Calculated properties

According to DFT-r2SCAN, a Cu$_{2}$ZnSiTe$_{3}$S(100) slab (space group P1, #1) has a surface energy of 0.4 J/m2.
At the DFT-r2SCAN level, a pyrochlore Nd$_{2}$Pt$_{2}$O$_{7}$(331) slab (remark: may be polar) shows a surface energy of 1.6 J/m2.
At the r²SCAN+rVV10 level, an ordered Mg$_{0.5}$Cd$_{0.5}$Se(001) slab (space group P$\bar{4}$m2, #115) shows a surface energy of 0.6 J/m2.
According to DFT-r2SCAN, a Li$_{4}$MgAu(10$\bar{1}$2) slab (space group P3m1, #156) has a surface energy of 0.6 J/m2.
At the DFT-r2SCAN level, a Ta$_{2}$Al$_{4}$C$_{5}$(0001) slab (space group R$\bar{3}$m, #166) shows a surface energy of 1.1 J/m2.
At the DFT-r2SCAN level, the (311) surface of Ca3Bi4 (space group Fdd2) shows a surface energy of 0.5 J/m2.
According to DFT-r2SCAN, a Hf$_{2}$AlC MAX phase(20$\bar{2}$1) slab (space group P6$_{3}$/mmc, #194) has a surface energy of 2.1 J/m2.
At the DFT-r2SCAN level, a Cs$_{2}$Li$_{2}$TiO$_{4}$(001) slab (space group P$\bar{1}$, #2) shows a surface energy of 0.4 J/m2.
According to r²SCAN+rVV10, a PdInSn$_{2}$(201) slab (space group Cmce, #64) has a surface energy of 0.9 J/m2.
At the DFT-r2SCAN level, a Zr$_{2}$Ti$_{2}$C$_{3}$(31$\bar{1}$) slab (space group C2/m, #12) shows a surface energy of 1.9 J/m2.
At the r²SCAN+rVV10 level, a Ba$_{2}$MgAs$_{2}$(010) slab (space group Ibam, #72) shows a surface energy of 0.5 J/m2.
According to DFT-r2SCAN, a LaSiTe$_{3}$(100) slab (space group P2$_{1}$/c, #14) has a surface energy of 0.3 J/m2.
According to DFT-r2SCAN, a TiTa$_{4}$Nb$_{4}$(301) slab (space group I4/mmm, #139) has a surface energy of 2.3 J/m2.
According to r²SCAN+rVV10, a La$_{3}$TeS$_{2}$(10$\bar{1}$3) slab (space group P$\bar{3}$m1, #164) has a surface energy of 0.9 J/m2.
According to DFT-r2SCAN, the (001) surface of AgZnGaSe3 (space group Cm) has a surface energy of 0.4 J/m2.
At the r²SCAN+rVV10 level, a Th$_{4}$AlGe(312) slab (space group I422, #97) shows a surface energy of 1.5 J/m2.